First-principles data

Within ωB97M-V//ωB97X-D3(BJ), gaseous Li(OH) (name: hydroxolithium) (remark: not checked against measurements; more diffuse functions might bind the anion more) is found to have an EA (adiabatic) of 0.07 eV and an E(neutral) − E(anion) at the anion's equilibrium geometry of 0.06 eV.